Simulation summary

We ran r2SCAN on an In atom (bonded to 5 O; 2.53 Å from the defect) at interstitial H (charge +1; as a hydroxyl; nearest metals In at 2.5 Å, In at 2.5 Å, Zn at 2.6 Å, In at 2.7 Å and In at 2.7 Å) in low-density amorphous InGaZnO4 (4.75 g/cm³) (remark: such values missed their lab check, which had only other elements; a learned potential made the glass) and found that its C_Q (e²qQ/h) of ¹¹⁵In is -175 MHz and its asymmetry parameter η of the electric field gradient tensor is 0.16.